Simulation summary

CsLiMgS2 (I-4m2) by MACE-MPA-0+D3(BJ) (machine-learned potential) => elastic constant C44 17.80 GPa, Poisson's ratio (Hill average) 0.195, longitudinal speed of sound in a polycrystal 4.025 km/s, transverse speed of sound in a polycrystal 2.479 km/s, elastic Debye temperature 281.8 K
Fe2Ga2S5 (P-3m1) by r²SCAN+SOC (remark: not the ground state) => largest spin moment on one atom 3.546 μB, largest orbital moment on one atom, in size 0.021 μB
Ni2In-type MnCoGe, +3% [112̄0] uniaxial strain by PBEsol => lowest optical phonon at the zone centre (negative if imaginary) 99.51 cm⁻¹
SrIr₂As₂ (I4/mmm) by MS2 => density of states within about 0.2 eV of the Fermi level 0.418 states/eV per atom
BaCu3In (I4mm), on the lattice of BaAg3In by PBEsol => density of states within about 0.2 eV of the Fermi level 0.456 states/eV per atom
PdAu₃ (Pmm2) by r²SCAN => lattice constant a 2.878 Å, lattice constant b 4.769 Å, lattice constant c 4.918 Å, density 17.16 g/cm³, mean distance to the nearest neighbour 2.835 Å, shortest distance from Au to another atom 2.825 Å
CuAlSnS4 (I-4) by r²SCAN => lowest optical phonon at the zone centre (negative if imaginary) 85.35 cm⁻¹
NaAg₄Br₅ (I4/mmm), -1.6% equibiaxial strain in (001) by MACE-MPA-0 (machine-learned potential) (remark: without LO-TO splitting) => highest zone-center phonon frequency 165 cm⁻¹